Simulation summary

rev-vdW-DF2 gives TiF₄* + SiH₃* -> TiF₃* + SiH₃F* on Si-terminated C54-TiSi₂ (111) (remark: this method missed its lab check; only an estimate, as no saddle converged) an activation energy relative to the separately adsorbed reactants of 0.51 eV.

PBE0-D3(BJ)/SMD//B3LYP-D4 with no outer waters gives the aqueous equilibrium [CrO2F(OH)] + HF ⇌ [CrO2F2] + H2O (remark: not checked against measurements, and ωB97M-V/SMD's mean absolute error on binding constants is 8.1 log units) a log10 equilibrium constant (25 °C) of -2.3.

LC-ωPBE-D3(BJ)/SMD//B3LYP-D4 with no outer waters gives the aqueous conversion of [TiBr(OH)3(H2O)2] (distorted octahedral, singlet) to [TiBr(OH)3] (tetrahedral, singlet) (H₂O(l) used to balance the equation) (remark: not checked against measurements) a standard ΔG at 25 °C of 0.2 kJ mol⁻¹.

r2SCAN on r2SCAN+rVV10 geometries predicts that the reaction Si-N + CH3OH → Si-OCH3 + H-N of one molecule with one Si-N bond in amorphous Si₃₆N₂₂C₂₈H₅₄ (SiCN:H, [H] = 39 at.%) (for a single typical 1.76 Å bond, target Si 4-fold coordinated by N, leaving N attached to 1 H and 2 Si at 112° and 113° to the bond) (remark: not checked against measurements; the glass is a bond-switching model) has a relative energy ΔE of the reactant complex (free gas + empty glass = 0) of -0.32 eV.

HSE06 on r2SCAN geometries predicts that a Ga atom (bonded to 4 O; to 5 O without the defect; 2.52 Å from the defect) at interstitial H (charge -1; as a hydroxyl; nearest metals Zn at 2.5 Å, Ga at 2.5 Å, Zn at 2.5 Å, In at 2.6 Å and In at 2.8 Å) in amorphous In-Ga-Zn oxide (In:Ga:Zn = 3:1:1) (remark: such values missed their lab check; a learned potential made the glass; it may ionize in a larger cell; metals trap two of the electrons, and in HSE06 such forms are almost never as stable as charge +1; includes a lasting rearrangement of the glass) has a C_Q(⁷¹Ga) of 22.4 MHz.

PBEsol on rescaled r2SCAN geometries (VASP) predicts that V replacing Ge at the coherent twin interface with (111) twin plane in germanium (space group Fd-3m) (charge state +1) (remark: not checked against measurements; the charge may not stay on the guest) has a segregation energy at the site closest to the fault plane (negative = bound) of 0.013 eV and a ΔE_seg (most favorable site near the fault, negative = segregation favored) of -0.017 eV.

scalar-relativistic r2SCAN gives the Fe–Cu pair (neutral atoms, isolated) (lowest state found, repulsive part of V(R), classical collision of moving Cu with stationary Fe, lab-frame projectile energy) (remark: not checked against measurements) a Sn(E = 214 eV) of 347 eV Å², a Sn(E = 641 eV) of 641 eV Å², a Sn(E = 2138 eV) of 1140 eV Å² and a Sn(E = 6414 eV) of 1810 eV Å².

optB88-vdW//rev-vdW-DF2 gives a rhodium monosilicide(111) slab (space group Pnma) (outer planes as cut: Rh/Rh/Si/Rh at depths of 0.0/0.2/1.1/1.2 Å, axes: 5.6 × 3.1 × 6.4 Å) (remark: not checked against measurements) a γ_surf (at mid-range chemical potentials) of 2.05 J/m2.

r2SCAN meta-GGA predicts that an O atom (bonded to 3 In and 1 Zn; 3.20 Å from the defect) at an O vacancy holding one H (charge -1; as H on metal; the missing O was bonded to 2 In, 1 Ga and 1 Zn; nearest metals In at 1.6 Å, In at 2.0 Å, Zn at 2.2 Å, Ga at 3.3 Å and Ga at 3.4 Å) in InGaZnO₄ (amorphous) (remark: not checked against measurements; a learned potential made the glass; metals trap two of the electrons, and in HSE06 such forms are almost never as stable as charge +1; without the cell's charged background, about 0.2 eV higher per unit of positive charge; with the core hole its sign may differ) has an initial-state O 1s core-level binding energy shift relative to the O average in the defect-free film of -0.49 eV and an initial-state chemical shift of the O 1s XPS binding energy from the same atom's defect-free value of -0.17 eV.

HISS gives Re on Si's site in β-Si3N4 (space group P63/m) (net spin 1 μB at charge -4 and 2 μB at charge -5, in a metastable form at charge -4) (remark: one charge is never the lowest (negative U); a lower electronic state was found; an unsure charge correction; this method missed its lab check) an ε(5-/4-) − Ev of 4.94 eV and an Ec − ε(5-/4-) of 1.68 eV.

ωB97M-V/SMD//B3LYP-D4 predicts that the aqueous cleavage of the Zr-O bond of Zr(OH)3-OSi(OH)3 (a cluster model of a silicate of Zr) by HF2⁻ (3 further explicit waters, etchant at 1 mol/L, a path on which the metal first binds the new group) (remark: this method missed its lab check; includes the metal's uptake of water; the metal may hold too few waters; forms with a further bridge, which can be much lower, were left out) has a Gibbs free energy of the third intermediate (bond intact, new non-water ligand on the metal) relative to the separated reactants at 25 °C of -80.8 kJ mol⁻¹, a Gibbs free energy change at 25 °C on going from the separated reactants to transition state 4 (breaking of the Zr-O bond) of -56.1 kJ mol⁻¹ and a G(product complex) − G(separated reactants) at 25 °C of -83.6 kJ mol⁻¹.

r2SCAN+rVV10 predicts that a C atom (bonded to H and 2 C; the highest in binding energy of 3 such; one of 2 alike) of gaseous ethylbenzene (PhEt) (isolated-molecule calculation) has a bond distance R(C–H) of 1.08 Å and a C–C bond length of 1.39 Å.

r2SCAN+rVV10 gives a freestanding (100)-oriented tetragonal HfO₂ (P42/nmc) thin film with a thickness of 8 cation layers (indexing cell 3.6 Å × 3.6 Å × 5.2 Å, HCl uptake of 1 per 37 Å² per side) (remark: the same calculation in HSE06 missed its lab check; sensitive to the arrangement of H; the k-mesh can miss a band edge) an ionisation energy I from bulk Ev (mean of top and bottom faces) of 8.15 eV.

PBE0-D3(BJ)//ωB97X-D3(BJ) predicts that the gas-phase dissociative ionization e⁻ + TiCl3(NHMe) → TiCl2(NHMe) + Cl⁺ + 2 e⁻ (remark: not checked against measurements) has a thermochemical threshold Eth(0 K) of 17.01 eV.

LAK on r2SCAN geometries predicts that an O atom (bonded to 1 In and 3 Zn; 3.07 Å from the defect) at an O vacancy (charge 0; the missing O was bonded to 4 Zn; nearest metals Zn at 1.5 Å, Zn at 1.9 Å, Zn at 2.2 Å, Zn at 2.3 Å and Zn at 3.3 Å) in a-In-Zn-O (cation ratio In:Zn = 1:3) (remark: such values missed their lab check; a learned potential made the glass; includes a lasting rearrangement of the glass) has a ¹⁷O quadrupolar coupling constant C_Q of -0.83 MHz.

r2SCAN+rVV10//rev-vdW-DF2 gives the fragmentation of adsorbed Al(CH₃)ClF into AlClF and CH₃ adspecies on Al-terminated Al₃Ta(110) (remark: this method puts whole depositions too far uphill) a ΔrE for separately adsorbed species of 0.83 eV.